Calculated properties

DD-RSH-CAM gives arsenic at an interstitial site (As_{i}) in orthorhombic HfO2 [Pca21] (remark: a lower state may be missing; the guest may have taken a host atom's site; this method missed its lab check) an ε(-/3-) − Ev of 4.74 eV and an Ec − ε(-/3-) of 2.37 eV.
DD-RSH-CAM gives antimony incorporated on the gallium sublattice (SbGa) in monoclinic GaAl7N8 [Cm] (chemically ordered alloy) (remark: a charge may not be stable) an ε(0/-) − Ev of 5.29 eV, an Ec − ε(0/-) of 0.69 eV, an ε(-/2-) − Ev of 5.40 eV and an Ec − ε(-/2-) of 0.58 eV.
rev-vdW-DF2 gives Ir on Pt's site beside a vacancy of S in free-standing monolayer 1T-PtS2 (remark: such values missed their lab check) an ε(+/0) − Ev of 0.08 eV, an Ec − ε(+/0) of 1.68 eV, a charge-state transition energy E(+1/0) on the absolute vacuum scale of -6.48 eV, an ε(0/-) − Ev of 1.05 eV, an Ec − ε(0/-) of 0.71 eV and a charge-state transition energy E(0/-1) on the absolute vacuum scale of -5.52 eV.
r²SCAN+rVV10 on r²SCAN geometries gives an extra Cu atom in amorphous CaMgSi2O6 (mean over cells' lowest sites) (remark: not checked against measurements; a learned potential made the glass) an ε(2+/+) − Ev of 1.07 eV and an ε(+/-) − Ev of 3.58 eV.